Relaxed structures from a DFT study of a Si dangling bond (backed by three C) near the interface of nitrided SiO2 on the polar faces of 4H-SiC

They can include metastable forms and reference structures, such as a clean host or a free molecule. Learned potentials proposed many of the starting structures, and made any amorphous part.

A reaction's end (C83H3N13O62Si122), relaxed in r2SCAN:
283
Lattice="11.0972 0 0 -0.4268 11.089 0 -0.4669 -0.38 26.8402" pbc="T T T"
C 7.987 0.702 0.547
C 2.027 2.059 0.716
C 3.287 7.289 0.696
C 0.208 7.948 0.687
C 10.13 2.94 0.799
C 6.341 6.515 0.757
N 5.006 1.377 0.926
C 1.216 5.058 0.865
N 8.375 8.786 0.889
N 5.406 9.566 0.869
N 2.451 10.25 0.943
N 10.545 10.971 0.9
N 7.095 3.608 0.974
N 4.194 4.284 0.975
N 9.25 5.824 1.008
Si 9.73 1.135 1.311
Si 5.028 7.853 1.283
Si 1.995 8.551 1.334
Si 10.047 9.289 1.298
Si 7.104 10.007 1.257
Si 1.578 0.324 1.363
Si 6.681 1.902 1.354
Si 3.759 2.588 1.365
Si 0.765 3.332 1.427
Si 8.777 4.136 1.433
Si 5.843 4.777 1.438
Si 2.945 5.515 1.428
Si 8.049 7.076 1.406
Si 4.14 10.758 1.364
Si -0.158 6.25 1.467
C 9.685 1.133 3.215
C 6.711 1.856 3.245
C 4.995 7.773 3.2
C 1.994 8.497 3.231
C 10.127 9.239 3.212
C 7.13 10.029 3.188
C 1.58 0.378 3.252
C 3.714 2.591 3.261
C 0.747 3.333 3.294
C 8.832 4.088 3.3
C 5.857 4.828 3.304
C 2.884 5.564 3.296
C -0.118 6.287 3.318
C 7.981 7.057 3.28
C 4.144 10.733 3.252
Si 8.838 10.487 3.847
Si 6.278 0.14 3.881
Si 3.289 0.869 3.894
Si 0.301 1.604 3.886
Si 8.408 2.353 3.891
Si 5.428 3.09 3.901
Si 2.455 3.828 3.914
Si 10.548 4.561 3.923
Si 7.558 5.329 3.923
Si 4.585 6.063 3.908
Si 1.593 6.786 3.909
Si 9.691 7.538 3.906
Si 6.7 8.297 3.862
Si 3.712 9.005 3.866
Si 0.723 9.738 3.875
C 6.278 0.138 5.784
C 3.293 0.872 5.789
C 0.302 1.606 5.778
C 8.414 2.351 5.784
C 5.434 3.094 5.791
C 2.45 3.834 5.798
C 10.55 4.568 5.802
C 7.559 5.325 5.804
C 4.582 6.064 5.796
C 1.589 6.79 5.799
C 9.689 7.537 5.793
C 6.696 8.283 5.772
C 3.714 9.003 5.776
C 0.729 9.736 5.773
C 8.837 10.48 5.755
Si 1.584 0.37 6.398
Si 9.691 1.109 6.393
Si 6.709 1.86 6.418
Si 3.73 2.6 6.412
Si 0.738 3.334 6.406
Si 8.834 4.084 6.406
Si 5.854 4.825 6.424
Si 2.878 5.563 6.415
Si -0.127 6.304 6.409
Si 7.98 7.05 6.42
Si 4.997 7.784 6.422
Si 2.01 8.513 6.422
Si 10.119 9.258 6.41
Si 7.13 9.998 6.408
Si 4.145 10.728 6.415
C 1.588 0.365 8.279
C 9.692 1.105 8.273
C 6.708 1.863 8.308
C 3.736 2.603 8.292
C 0.738 3.336 8.287
C 8.828 4.09 8.279
C 5.851 4.824 8.315
C 2.88 5.563 8.295
C -0.132 6.309 8.285
C 7.983 7.047 8.314
C 4.996 7.779 8.318
C 2.008 8.512 8.321
C 10.121 9.262 8.304
C 7.129 9.995 8.304
C 4.145 10.725 8.316
Si -0.113 -0.103 8.932
Si 7.989 0.629 8.938
Si 5.001 1.366 8.942
Si 2.038 2.08 8.887
Si 10.094 2.84 8.864
Si 7.133 3.593 8.939
Si 4.147 4.328 8.949
Si 1.164 5.095 8.886
Si 9.268 5.807 8.934
Si 0.293 8.023 8.947
Si 8.415 8.774 8.943
Si 6.277 6.55 8.955
Si 3.29 7.28 8.96
Si 5.427 9.495 8.958
Si 2.434 10.236 8.956
C 2.049 2.07 10.75
C 10.086 2.842 10.712
C 1.164 5.104 10.745
C -0.104 -0.091 10.839
C 7.992 0.632 10.835
C 4.996 1.365 10.839
C 7.138 3.598 10.835
C 9.27 5.806 10.835
C 8.423 8.784 10.835
C 4.149 4.33 10.86
C 6.283 6.549 10.857
C 3.282 7.271 10.87
C 0.279 8.018 10.855
C 5.426 9.483 10.868
C 2.428 10.23 10.869
Si 0.732 3.334 11.151
Si 9.712 1.152 11.431
Si 6.704 1.871 11.448
Si 8.865 4.071 11.439
Si 1.595 0.398 11.504
Si 3.709 2.6 11.467
Si 5.867 4.825 11.487
Si 2.839 5.536 11.486
Si -0.12 6.274 11.479
Si 7.996 7.066 11.462
Si 4.996 7.751 11.511
Si 1.979 8.497 11.485
Si 10.123 9.287 11.475
Si 7.137 9.992 11.484
Si 4.148 10.725 11.471
C 0.728 3.322 12.875
C 9.741 1.2 13.33
C 6.687 1.879 13.319
C 8.048 7.075 13.314
C 3.692 2.611 13.379
C 8.895 4.062 13.359
C 5.9 4.839 13.405
C 2.788 5.468 13.422
C -0.109 6.241 13.437
C 4.761 7.65 13.4
C 1.92 8.493 13.37
C 10.119 9.326 13.386
C 7.166 10.03 13.363
C 4.147 10.703 13.363
C 1.6 0.422 13.501
Si 0.362 1.843 13.902
Si 8.407 2.372 13.93
Si 2.199 3.72 13.892
Si -0.377 4.378 13.901
Si 7.664 5.357 13.935
Si 9.732 7.569 13.938
Si 3.604 8.998 13.925
Si 8.843 10.604 13.941
Si 6.277 0.144 13.966
Si 3.346 0.888 14.018
Si 5.432 3.125 13.999
Si 4.483 5.899 14.054
Si 1.567 6.728 14.085
Si 0.706 9.758 14.076
H 5.535 7.9 14.21
Si 7.126 8.393 14.398
C 0.73 3.298 15.199
O 3.655 0.967 15.643
O 8.398 2.208 15.571
O 7.956 5.447 15.553
O 3.462 8.969 15.553
O 8.606 10.776 15.588
N 6.324 0.41 15.709
O 4.503 5.653 15.698
N 9.511 7.784 15.658
N 5.387 3.101 15.763
N 0.726 9.445 15.829
N 1.63 6.808 15.864
Si 7.946 0.768 16.204
Si 5.075 1.462 16.307
H 0.714 3.272 16.288
Si 2.121 8.452 16.304
Si 8.987 6.325 16.434
Si 5.008 4.492 16.738
O 10.363 5.457 16.698
Si -0.628 8.793 16.707
Si 0.614 6.266 17.181
O 6.121 5.193 17.699
O 0.027 7.695 17.724
O 7.94 0.878 17.785
O 3.923 3.927 17.845
O 8.236 6.785 17.758
O 2.588 8.432 17.828
O 9.739 9.688 17.84
O 4.918 1.514 17.924
Si 6.879 6.361 18.517
O 1.161 5.665 18.608
O 5.964 7.687 18.693
O 0.288 0.642 18.821
Si 4.003 2.585 18.764
O 2.519 1.988 18.972
Si 10.008 10.472 19.226
Si 7.628 0.395 19.287
O 6.035 10.35 19.332
Si 2.473 8.857 19.368
O 2.083 10.425 19.392
Si 1.723 0.74 19.575
Si 5.543 8.844 19.745
O 9.009 -0.228 19.81
O 7.436 5.807 19.924
Si 0.683 6.379 20.029
O 3.953 8.777 19.999
O 7.41 1.745 20.144
O 10.142 6.22 20.116
O 1.434 7.838 20.098
O 4.628 2.806 20.229
O -0.377 9.805 20.561
Si 8.802 5.527 20.749
O 8.928 3.9 20.874
O 6.232 8.449 21.147
O 1.404 0.869 21.173
Si 7.92 2.715 21.35
O 1.192 5.651 21.39
Si 5.13 2.616 21.75
Si 0.206 10.672 21.83
O 6.549 3.387 21.916
O 5.441 1.072 22.158
O 8.564 6.154 22.21
O 7.585 10.431 22.166
O 8.656 1.838 22.502
Si 6.6 9.207 22.509
O 10.521 0.034 22.777
O 3.985 3.117 22.758
O 1.264 9.907 22.793
Si 8.967 0.328 23.005
Si 1.293 5.78 22.995
O 5.3 9.806 23.253
O 2.345 6.921 23.443
Si 5.277 0.237 23.535
O 1.831 4.372 23.547
Si 7.725 6.614 23.491
O 7.332 8.168 23.462
O 6.394 5.707 23.664
O -0.101 6.125 23.729
O 3.715 0.23 23.868
Si 3.184 3.662 24.041
Si 2.034 10.359 24.155
O 8.621 0.011 24.573
O 4.588 7.319 24.694
O 6.137 0.865 24.779
O 4.198 4.682 24.782
Si 5.296 5.863 24.829
O 8.634 6.53 24.805
Si 2.99 7.524 24.789
O 2.571 9.06 24.927
O 1.502 0.131 25.122
O 2.646 2.534 25.07
Si 10.125 6.049 25.092
O -0.056 2.157 25.207
O 8.267 2.367 25.349
Si 7.599 0.865 25.515
O 9.982 4.467 25.46
Si 1.422 1.651 25.68
Si 9.732 2.91 25.82
O 2.525 6.703 26.119
O -0.29 7.144 26.116
O 6.131 5.864 26.207
H 0.794 4.685 26.615

A reaction's end (C83H3N13O62Si122), relaxed in r2SCAN:
283
Lattice="11.0972 0 0 -0.4268 11.089 0 -0.4669 -0.38 26.8402" pbc="T T T"
C 7.985 0.701 0.546
C 2.025 2.058 0.715
C 3.285 7.288 0.696
C 0.207 7.947 0.687
C 10.128 2.939 0.797
C 6.34 6.515 0.756
N 5.004 1.376 0.925
C 1.214 5.057 0.864
N 8.373 8.786 0.888
N 5.404 9.566 0.868
N 2.449 10.249 0.943
N 10.543 10.97 0.899
N 7.093 3.607 0.972
N 4.192 4.283 0.973
N 9.249 5.823 1.007
Si 9.728 1.134 1.31
Si 5.026 7.852 1.281
Si 1.993 8.55 1.333
Si 10.045 9.288 1.297
Si 7.103 10.007 1.256
Si 1.576 0.323 1.362
Si 6.68 1.901 1.353
Si 3.757 2.587 1.363
Si 0.762 3.331 1.425
Si 8.775 4.135 1.432
Si 5.841 4.776 1.436
Si 2.943 5.514 1.427
Si 8.048 7.075 1.405
Si 4.138 10.757 1.363
Si -0.16 6.249 1.466
C 9.683 1.133 3.214
C 6.709 1.855 3.244
C 4.993 7.772 3.199
C 1.991 8.497 3.231
C 10.124 9.238 3.211
C 7.128 10.028 3.187
C 1.577 0.377 3.251
C 3.712 2.59 3.26
C 0.745 3.333 3.292
C 8.83 4.087 3.299
C 5.855 4.827 3.302
C 2.881 5.563 3.294
C -0.12 6.287 3.317
C 7.979 7.057 3.28
C 4.142 10.732 3.251
Si 8.836 10.486 3.847
Si 6.276 0.139 3.88
Si 3.287 0.868 3.893
Si 0.299 1.604 3.885
Si 8.406 2.352 3.89
Si 5.426 3.089 3.899
Si 2.453 3.828 3.912
Si 10.547 4.561 3.922
Si 7.556 5.328 3.921
Si 4.582 6.062 3.905
Si 1.59 6.786 3.908
Si 9.689 7.538 3.906
Si 6.698 8.297 3.861
Si 3.71 9.005 3.865
Si 0.72 9.738 3.875
C 6.276 0.137 5.783
C 3.291 0.871 5.788
C 0.3 1.606 5.777
C 8.412 2.35 5.783
C 5.432 3.093 5.788
C 2.448 3.833 5.796
C 10.549 4.569 5.801
C 7.557 5.324 5.802
C 4.58 6.063 5.793
C 1.587 6.79 5.798
C 9.687 7.537 5.793
C 6.694 8.282 5.771
C 3.711 9.003 5.774
C 0.726 9.735 5.774
C 8.835 10.479 5.755
Si 1.581 0.369 6.398
Si 9.69 1.109 6.392
Si 6.707 1.859 6.415
Si 3.728 2.599 6.41
Si 0.736 3.334 6.405
Si 8.833 4.084 6.404
Si 5.851 4.824 6.419
Si 2.876 5.563 6.413
Si -0.129 6.304 6.409
Si 7.978 7.05 6.418
Si 4.994 7.784 6.418
Si 2.007 8.513 6.421
Si 10.116 9.257 6.412
Si 7.128 9.997 6.408
Si 4.142 10.727 6.414
C 1.585 0.365 8.28
C 9.691 1.104 8.273
C 6.707 1.863 8.306
C 3.734 2.603 8.29
C 0.738 3.337 8.285
C 8.828 4.09 8.277
C 5.847 4.822 8.308
C 2.878 5.563 8.293
C -0.134 6.311 8.285
C 7.979 7.046 8.312
C 4.992 7.778 8.311
C 2.005 8.513 8.32
C 10.117 9.26 8.309
C 7.127 9.994 8.307
C 4.142 10.726 8.314
Si -0.116 -0.106 8.934
Si 7.988 0.631 8.935
Si 4.998 1.366 8.94
Si 2.035 2.079 8.887
Si 10.095 2.84 8.861
Si 7.131 3.596 8.932
Si 4.144 4.327 8.947
Si 1.162 5.097 8.886
Si 9.267 5.808 8.932
Si 6.271 6.547 8.946
Si 8.411 8.77 8.947
Si 3.287 7.28 8.957
Si 0.292 8.023 8.953
Si 5.421 9.492 8.954
Si 2.431 10.236 8.956
C 2.046 2.069 10.749
C 10.091 2.84 10.709
C 1.161 5.111 10.746
C -0.108 -0.096 10.842
C 7.991 0.638 10.836
C 4.995 1.368 10.837
C 7.139 3.604 10.826
C 9.269 5.807 10.832
C 6.271 6.543 10.842
C 8.413 8.774 10.849
C 4.145 4.329 10.858
C 3.279 7.273 10.861
C 0.28 8.022 10.864
C 5.417 9.48 10.864
C 2.427 10.231 10.87
Si 0.735 3.339 11.149
Si 9.717 1.153 11.433
Si 6.701 1.884 11.439
Si 8.87 4.068 11.428
Si 1.592 0.396 11.505
Si 3.705 2.601 11.466
Si 5.863 4.824 11.483
Si 2.839 5.544 11.483
Si -0.125 6.281 11.489
Si 7.974 7.043 11.461
Si 4.99 7.743 11.513
Si 1.988 8.497 11.493
Si 10.118 9.282 11.484
Si 7.123 9.995 11.458
Si 4.144 10.727 11.47
C 0.744 3.34 12.873
C 9.763 1.213 13.334
C 6.682 1.935 13.307
C 8.919 4.041 13.342
C 7.983 7.02 13.316
C 7.172 10.221 13.317
C 3.688 2.612 13.379
C 5.898 4.837 13.407
C 2.801 5.496 13.419
C -0.133 6.264 13.445
C 4.935 7.684 13.418
C 1.972 8.493 13.38
C 10.106 9.318 13.396
C 4.15 10.716 13.363
C 1.595 0.419 13.5
Si 6.245 0.245 13.946
Si 0.379 1.859 13.901
Si 8.418 2.37 13.926
Si 2.213 3.739 13.892
Si -0.365 4.392 13.899
Si 7.686 5.29 13.928
Si 3.695 8.979 13.947
Si 3.336 0.887 14.018
Si 5.415 3.143 14
Si 9.651 7.583 13.968
Si 8.872 10.629 13.951
Si 4.504 5.933 14.055
Si 1.561 6.741 14.088
H 7.021 9.424 14.123
Si 0.719 9.743 14.08
Si 6.574 7.814 14.386
C 0.743 3.311 15.197
O 8.002 5.389 15.546
O 3.642 0.97 15.644
O 8.399 2.201 15.566
O 3.486 8.961 15.569
O 8.581 10.758 15.586
N 6.31 0.43 15.692
O 4.488 5.651 15.698
N 9.508 7.761 15.682
N 5.372 3.107 15.763
N 0.729 9.432 15.83
N 1.639 6.805 15.868
Si 7.935 0.765 16.198
Si 5.059 1.47 16.308
H 0.728 3.285 16.286
Si 2.133 8.449 16.305
Si 9.005 6.296 16.44
Si 4.993 4.494 16.741
O 10.384 5.436 16.715
Si -0.628 8.77 16.709
Si 0.627 6.26 17.189
O 6.11 5.188 17.7
O 0.035 7.685 17.735
O 7.922 0.871 17.778
O 3.91 3.928 17.849
O 8.243 6.741 17.763
O 2.587 8.434 17.834
O 9.745 9.679 17.839
O 4.909 1.517 17.925
Si 6.879 6.348 18.52
O 1.177 5.662 18.617
O 5.977 7.683 18.691
O 0.294 0.632 18.819
Si 3.997 2.587 18.769
O 2.515 1.986 18.983
Si 10.011 10.464 19.223
Si 7.626 0.39 19.285
O 6.035 10.344 19.335
Si 2.476 8.853 19.375
O 2.092 10.423 19.408
Si 1.723 0.735 19.582
Si 5.547 8.836 19.745
O 9.011 -0.228 19.802
O 7.43 5.798 19.932
Si 0.686 6.377 20.032
O 3.958 8.764 19.999
O 7.411 1.741 20.142
O 10.144 6.215 20.117
O 1.437 7.837 20.107
O 4.63 2.81 20.23
O -0.38 9.8 20.563
Si 8.803 5.522 20.749
O 8.93 3.895 20.874
O 6.235 8.441 21.148
O 1.397 0.866 21.178
Si 7.922 2.711 21.349
O 1.192 5.647 21.394
Si 5.131 2.616 21.75
Si 0.202 10.665 21.832
O 6.551 3.383 21.917
O 5.439 1.071 22.156
O 8.566 6.15 22.212
O 7.585 10.428 22.162
O 8.657 1.833 22.5
Si 6.601 9.203 22.508
O 10.518 0.024 22.782
O 3.987 3.117 22.76
O 1.262 9.901 22.794
Si 8.965 0.323 23.005
Si 1.293 5.779 22.997
O 5.301 9.804 23.251
O 2.346 6.92 23.443
Si 5.276 0.235 23.533
Si 7.726 6.612 23.49
O 7.333 8.166 23.463
O 1.831 4.371 23.552
O 6.393 5.707 23.662
O -0.1 6.124 23.731
O 3.714 0.227 23.865
Si 3.185 3.661 24.043
Si 2.033 10.356 24.154
O 8.615 0.006 24.572
O 4.588 7.318 24.696
O 6.134 0.864 24.778
O 4.199 4.68 24.784
Si 5.296 5.862 24.829
O 8.633 6.528 24.806
Si 2.99 7.523 24.789
O 2.571 9.059 24.929
O 1.502 0.129 25.121
O 2.647 2.531 25.071
Si 10.124 6.048 25.092
O -0.057 2.156 25.206
O 8.266 2.364 25.347
Si 7.596 0.863 25.513
O 9.98 4.465 25.46
Si 1.421 1.65 25.679
Si 9.731 2.908 25.819
O 2.523 6.702 26.119
O -0.292 7.143 26.117
O 6.132 5.864 26.206
H 0.792 4.684 26.614

A reaction's end (C83H3N13O62Si122), relaxed in r2SCAN:
283
Lattice="11.0972 0 0 -0.4268 11.089 0 -0.4669 -0.38 26.8402" pbc="T T T"
C 7.986 0.7 0.546
C 2.028 2.057 0.714
C 3.287 7.287 0.695
C 0.209 7.946 0.686
C 10.13 2.938 0.797
C 6.341 6.513 0.756
N 5.006 1.375 0.925
C 1.217 5.056 0.863
N 8.376 8.784 0.888
N 5.407 9.564 0.867
N 2.451 10.248 0.941
N 10.545 10.969 0.897
N 7.096 3.605 0.972
N 4.195 4.282 0.972
N 9.251 5.822 1.006
Si 9.73 1.133 1.308
Si 5.029 7.851 1.281
Si 1.996 8.549 1.333
Si 10.048 9.287 1.296
Si 7.105 10.005 1.255
Si 1.578 0.322 1.361
Si 6.681 1.9 1.353
Si 3.759 2.586 1.363
Si 0.765 3.33 1.425
Si 8.778 4.133 1.431
Si 5.843 4.774 1.436
Si 2.946 5.513 1.425
Si 8.05 7.074 1.404
Si 4.141 10.756 1.363
Si -0.157 6.247 1.465
C 9.686 1.13 3.213
C 6.711 1.853 3.243
C 4.996 7.771 3.199
C 1.995 8.495 3.23
C 10.128 9.236 3.21
C 7.131 10.026 3.186
C 1.58 0.375 3.251
C 3.715 2.588 3.26
C 0.749 3.331 3.292
C 8.833 4.085 3.298
C 5.858 4.825 3.303
C 2.885 5.561 3.293
C -0.116 6.285 3.316
C 7.982 7.054 3.279
C 4.144 10.731 3.251
Si 8.84 10.484 3.846
Si 6.279 0.137 3.879
Si 3.29 0.867 3.893
Si 0.302 1.601 3.885
Si 8.409 2.349 3.888
Si 5.429 3.087 3.9
Si 2.456 3.826 3.913
Si 10.55 4.558 3.92
Si 7.559 5.326 3.921
Si 4.586 6.06 3.905
Si 1.595 6.784 3.906
Si 9.693 7.535 3.904
Si 6.702 8.295 3.861
Si 3.713 9.003 3.865
Si 0.724 9.735 3.874
C 6.279 0.134 5.782
C 3.294 0.87 5.788
C 0.303 1.603 5.777
C 8.415 2.345 5.78
C 5.436 3.09 5.79
C 2.452 3.832 5.797
C 10.553 4.565 5.798
C 7.562 5.321 5.802
C 4.585 6.061 5.794
C 1.594 6.788 5.795
C 9.692 7.533 5.791
C 6.699 8.279 5.771
C 3.715 9.001 5.774
C 0.73 9.732 5.774
C 8.839 10.476 5.754
Si 1.584 0.367 6.398
Si 9.692 1.105 6.393
Si 6.711 1.856 6.416
Si 3.731 2.598 6.411
Si 0.74 3.332 6.406
Si 8.837 4.077 6.399
Si 5.856 4.822 6.421
Si 2.881 5.561 6.415
Si -0.12 6.301 6.403
Si 7.982 7.047 6.417
Si 4.998 7.782 6.419
Si 2.013 8.51 6.422
Si 10.12 9.254 6.409
Si 7.131 9.995 6.407
Si 4.145 10.726 6.413
C 1.588 0.363 8.279
C 9.692 1.098 8.274
C 6.711 1.859 8.309
C 3.737 2.603 8.291
C 0.741 3.334 8.287
C 8.833 4.078 8.269
C 5.854 4.821 8.312
C 2.886 5.562 8.296
C -0.12 6.305 8.277
C 7.988 7.04 8.314
C 4.998 7.778 8.313
C 2.011 8.509 8.322
C 10.122 9.257 8.305
C 7.129 9.991 8.303
C 4.144 10.725 8.313
Si -0.113 -0.109 8.934
Si 7.989 0.623 8.943
Si 5.001 1.366 8.94
Si 2.039 2.077 8.888
Si 10.099 2.83 8.865
Si 7.137 3.591 8.934
Si 4.15 4.326 8.949
Si 1.173 5.092 8.888
Si 9.285 5.79 8.908
Si 6.274 6.547 8.948
Si 0.296 8.018 8.948
Si 8.414 8.773 8.942
Si 3.296 7.279 8.966
Si 5.424 9.494 8.955
Si 2.433 10.234 8.954
C 10.094 2.823 10.715
C -0.108 -0.102 10.841
C 7.987 0.622 10.844
C 4.994 1.371 10.835
C 2.049 2.068 10.75
C 7.144 3.6 10.83
C 1.18 5.103 10.751
C 9.306 5.771 10.796
C 8.413 8.772 10.842
C 4.155 4.331 10.86
C 6.286 6.551 10.853
C 3.294 7.276 10.878
C 0.281 8.015 10.858
C 5.412 9.49 10.858
C 2.423 10.231 10.867
Si 0.738 3.332 11.155
Si 9.709 1.134 11.444
Si 6.702 1.876 11.442
Si 8.877 4.051 11.431
Si 8.037 7.008 11.369
Si 1.589 0.395 11.504
Si 3.707 2.605 11.465
Si 5.87 4.827 11.485
Si 2.856 5.546 11.498
Si -0.105 6.269 11.482
Si 5.003 7.772 11.54
Si 1.984 8.497 11.488
Si 10.117 9.279 11.479
Si 7.106 9.983 11.498
Si 4.137 10.734 11.466
C 0.737 3.33 12.88
C 8.137 6.925 13.215
C 9.725 1.162 13.344
C 6.677 1.916 13.311
H 7.272 7.595 13.312
C 3.685 2.623 13.376
C 8.916 4.028 13.355
C 5.901 4.855 13.403
C 2.832 5.512 13.438
C -0.112 6.248 13.443
C 1.937 8.498 13.373
C 10.094 9.318 13.389
C 7.075 10.029 13.386
C 4.121 10.736 13.358
C 1.585 0.424 13.498
C 4.947 7.768 13.469
Si 6.239 0.21 13.944
Si 0.355 1.842 13.906
Si 8.411 2.35 13.929
Si 2.214 3.745 13.897
Si -0.368 4.382 13.908
Si 7.674 5.28 13.927
Si 3.633 9.013 13.931
Si 3.322 0.905 14.015
Si 5.412 3.151 13.999
Si 9.711 7.583 13.958
Si 8.779 10.554 13.966
Si 4.551 5.997 14.081
Si 1.573 6.739 14.089
Si 0.693 9.759 14.077
Si 6.41 8.554 14.551
C 0.736 3.304 15.203
O 7.946 5.443 15.538
O 3.624 0.989 15.642
O 8.384 2.199 15.571
O 3.437 9.002 15.559
O 8.554 10.751 15.607
N 6.288 0.437 15.695
O 4.539 5.697 15.719
N 9.488 7.778 15.663
N 5.363 3.122 15.761
N 0.699 9.449 15.827
N 1.625 6.82 15.869
Si 7.914 0.767 16.207
Si 5.042 1.485 16.305
H 0.719 3.281 16.292
Si 2.1 8.47 16.307
Si 8.975 6.321 16.427
Si 5.003 4.511 16.748
O 10.355 5.454 16.693
Si 10.441 8.787 16.705
Si 0.602 6.272 17.18
O 6.123 5.176 17.725
O 0.012 7.698 17.724
O 7.897 0.882 17.786
O 3.907 3.946 17.847
O 8.23 6.766 17.76
O 2.566 8.463 17.832
O 9.72 9.685 17.843
O 4.894 1.531 17.923
Si 6.877 6.355 18.529
O 1.153 5.672 18.606
O 5.964 7.683 18.698
O 0.296 0.632 18.806
Si 3.989 2.605 18.769
O 2.507 2.005 18.988
Si 10.003 10.476 19.221
Si 7.615 0.4 19.293
O 6.033 10.344 19.347
Si 2.466 8.868 19.377
O 2.094 10.44 19.427
Si 1.717 0.75 19.583
O 9.011 -0.199 19.806
Si 5.539 8.837 19.752
O 7.434 5.814 19.941
Si 0.679 6.384 20.029
O 3.949 8.767 19.998
O 7.395 1.75 20.15
O 10.139 6.223 20.122
O 1.427 7.845 20.101
O 4.626 2.821 20.229
O -0.387 9.809 20.559
Si 8.802 5.528 20.758
O 8.925 3.9 20.879
O 1.375 0.884 21.176
O 6.221 8.44 21.157
Si 7.915 2.717 21.354
O 1.192 5.654 21.388
Si 5.127 2.622 21.75
Si 0.194 10.675 21.83
O 6.546 3.391 21.924
O 5.436 1.077 22.156
O 8.569 6.153 22.221
O 7.58 10.428 22.158
O 8.651 1.835 22.502
Si 6.596 9.205 22.512
O 10.512 0.024 22.786
O 3.98 3.119 22.758
O 1.262 9.913 22.785
Si 8.959 0.324 23.003
Si 1.291 5.782 22.993
O 5.299 9.811 23.257
O 2.346 6.92 23.441
Si 5.273 0.242 23.535
O 1.826 4.373 23.547
Si 7.725 6.616 23.497
O 7.332 8.17 23.467
O 6.393 5.71 23.665
O -0.102 6.128 23.728
O 3.711 0.233 23.866
Si 3.18 3.664 24.041
Si 2.03 10.361 24.149
O 8.607 0.005 24.57
O 4.586 7.321 24.695
O 6.13 0.873 24.78
O 4.194 4.684 24.781
Si 5.293 5.865 24.829
O 8.633 6.532 24.812
Si 2.988 7.526 24.787
O 2.567 9.061 24.921
O 1.499 0.13 25.119
O 2.645 2.535 25.07
Si 10.125 6.049 25.092
O -0.057 2.156 25.206
O 8.267 2.365 25.347
Si 7.593 0.865 25.513
O 9.981 4.466 25.457
Si 1.421 1.65 25.678
Si 9.732 2.909 25.818
O 2.523 6.705 26.117
O -0.287 7.143 26.116
O 6.13 5.862 26.206
H 0.794 4.682 26.613
